{"compound": "bare CoSi2(111), ending in a Si-Co-Si trilayer", "system": "surface Co atom (bonded to 7 Si, and to B of the adsorbate; 0.5 Å below the adsorbate-free surface's top heavy atom) beside reacted BCl3 (split into BCl2 (on Co and Si) and Cl (on Co and Si)), coverage 0.91 per nm²", "method": "r²SCAN ΔSCF on r²SCAN+rVV10 geometries", "remark": "its lab check passed, but had no case like this; its calibration, in a metal, may not carry over; other products may be lower", "core-level Co 2p3/2 binding energy (from the Fermi level, calibrated to one measured line) [eV]": 778.85}
{"compound": "clean Co(0001)", "system": "surface Co atom (bonded to 9 Co, and to O of the adsorbate; 0.1 Å above the adsorbate-free surface's top heavy atom; one of 6 alike) beside reacted O2 (split into 2 × O (on Co)), coverage 1.19 × 10¹⁴ cm⁻²", "method": "r²SCAN ΔSCF on r²SCAN+rVV10 geometries", "remark": "its calibration, in a metal, may not carry over; other products may be lower; about the mean of a spin-split line", "core-level Co 2p3/2 binding energy (from the Fermi level, calibrated to one measured line) [eV]": 778.45}